Within PET-OMat-S (machine-learned potential), Ti3Co2NiSi3 (space group Cm) is found to have an average volume per atom of 15 Å^3/atom.
C3I6 (space group P-1) was studied in sX-LDA, where its theoretical band-gap energy equals 1.3 eV.
Within PBEsol, Be2SnGePAs3 (space group P1) (at 1.5 GPa) is found to have an average volume per atom of 20 Å^3/atom.
In the lab, unstrained SiO2 (coesite, monoclinic, C2/c) shows a refractive index of 1.599 (at 589 nm). Within GW (G0W0@r²SCAN), coesite (SiO2) (space group C2/c) (+2% biaxial strain in the (100) plane) is found to have an energy at which optical absorption first reaches 10 per micrometre of 10.52 eV, a reflectance (589 nm) of 4.006 %, a refractive index n (λ = 589 nm) of 1.500, a k at 589 nm of 0.000, a refractive index n (λ = 193 nm) of 1.573 and a k at 193 nm of 0.000.
Co2CuSn4 (space group C2/m) was studied in r²SCAN+rVV10 (remark: doubtful: it includes the strain energy of another functional's geometry), where its enthalpy of formation equals 0.3 eV atom⁻¹.
KInP2S7 (space group C2) (at 0.5 GPa) was studied in r2SCAN, where its effective mass of electrons equals 1.57 m₀.
Within WC, Ni2SSe (space group P42/mcm) is found to have an average DOS within approximately ±0.4 eV of the Fermi level of 0.769 states/eV per atom and an energy relative to the P-4m2 ordering of -2.731 meV atom⁻¹.
Within HSE06+D3(BJ), C20H8N2S4 (space group P21) (at 4.5 GPa) is found to have an effective mass of electrons of 5.06 m₀.